Simulation summary

| formula | space group | functional | formation energy per atom [eV atom⁻¹] |
|---|---|---|---|
| Dy2V5Rh3 | Ibam | DFT (PBE) | -0.2 |